HSE06 run on monoclinic La3AgO6 (P2/m, #10) finished: theoretical smallest direct gap = 2.700 eV
HSE06 run on monoclinic Hg2InSe (C2/m, #12), (010) surface plane, t_film = 10.2 Å finished: theoretical smallest direct gap = 0.418 eV
r2SCAN+SOC run on trigonal ScCuSe2 (P3m1, #156), (11-20) surface plane, t_film = 7.8 Å finished: theoretical smallest direct gap = 1.528 eV
HISS run on rhombohedral ordered PbS0.5Te0.5 (R3m, #160) finished: theoretical smallest direct gap = 2.026 eV
GW (G0W0 from r2SCAN) run on monoclinic TlAu3O6 (C2/m, #12), ultrathin sheet, layer count 2 finished: theoretical smallest direct gap = 3.403 eV
PBEsol run on KHBr2 (I4/mcm) finished: theoretical smallest direct gap = 4.427 eV
HISS run on orthorhombic Cu2SnSSe2 (Cmc21, #36), (110) surface plane, t_film = 5.9 Å finished: theoretical smallest direct gap = 1.817 eV
N12-SX run on PtSiS, thin film exposing the (100) face, ≈9 Å thick, S → O substitution at the outermost S sites finished: theoretical smallest direct gap = 0.990 eV
HLE16 run on tetragonal YSc2N3 (P4/nmm, #129), (001) surface plane, t_film = 13.8 Å finished: theoretical smallest direct gap = 0.543 eV
HISS run on InGaSe3 (Cc) finished: theoretical smallest direct gap = 2.159 eV, hole mass (harmonic mean over directions) = 0.418 m_e
HSE03 run on Ag2CuPS4 (I-4), (100) surface, 11.1 Å film finished: theoretical smallest direct gap = 2.746 eV
HISS+SOC run on monoclinic Tl2HfSe3 (P21/m, #11), ultrathin sheet, layer count 2 finished: theoretical smallest direct gap = 1.437 eV
HSE06 run on hexagonal LiBaBi (P63/mmc, #194), (11-20) surface plane, t_film = 9.9 Å finished: theoretical smallest direct gap = 0.916 eV
PBEsol run on trigonal MgBe2P2 (P-3m1, #164), (11-20) surface plane, t_film = 12.7 Å finished: theoretical smallest direct gap = 0.953 eV
PBEsol run on tetragonal RbK2NbO4 (I-42m, #121), (100) surface plane, t_film = 14.8 Å finished: theoretical smallest direct gap = 2.867 eV
HSE06 run on LuTeH (P-6m2) finished: theoretical smallest direct gap = 2.255 eV, hole mass (harmonic mean over directions) = 0.188 m_e
HISS run on orthorhombic PtGeTe (Pca21, #29) finished: theoretical smallest direct gap = 0.969 eV
sX-LDA run on rhombohedral CsBiSTe (R3m, #160) finished: theoretical smallest direct gap = 1.688 eV
HSE06 run on rhombohedral BiInF6 (R-3, #148), (11-20) surface plane, t_film = 11.7 Å finished: theoretical smallest direct gap = 5.951 eV
HISS run on monoclinic Rb3LuF6 (C2/m, #12), (010) surface plane, t_film = 6.6 Å finished: theoretical smallest direct gap = 7.950 eV
HSE06+D3 run on monoclinic Sb2AsS2 (C2/m, #12), ultrathin sheet, layer count 2 finished: theoretical smallest direct gap = 1.469 eV
HSE06 run on MgBe2N2 (P-3m1), (10-11) surface, 9.1 Å film finished: theoretical smallest direct gap = 3.719 eV
PBEsol run on orthorhombic PtSnS (Pca21, #29), (100) surface plane, t_film = 15.3 Å (remark: doubtful: the gap is so narrow that the bands may be crossed or inverted) finished: theoretical smallest direct gap = 0.137 eV
PBEsol run on RbK2P (Fm-3m) finished: theoretical smallest direct gap = 1.039 eV